Computed values

A surface Ru atom (bonded to 9 Ru, and to S of the adsorbate; level with the adsorbate-free surface's top heavy atom) beside intact adsorbed thiophene on uncovered (0001) face of ruthenium (0.99 nm⁻² coverage) was studied in RPBE ΔSCF on r2SCAN+rVV10 geometries (remark: its lab check passed, but had no case like this; at best metastable, as a reacted form is lower), where its Ru 3d5/2 BE (vs. EF, one-point calibration to experiment) equals 279.72 eV and its XPS chemical shift of Ru 3d5/2 from the substrate component equals -0.28 eV.